Calculated properties

r2SCAN gives an O atom (bonded to 2 In and 2 Ga; to 2 In and 1 Ga without the defect; 3.20 Å from the defect) at an O vacancy (charge 0; the missing O was bonded to 2 In and 2 Zn; nearest metals In at 1.9 Å, In at 1.9 Å, Zn at 2.2 Å, Zn at 2.3 Å and Ga at 3.4 Å) in a-InGaZnO<sub>4</sub> (cooling rate 3 K/ps) (remark: such values missed their lab check; a learned potential made the glass; the sign means little, as η is near 1) a quadrupole coupling C_Q of ¹⁷O of -3.00 MHz and a field-gradient asymmetry η of 0.94.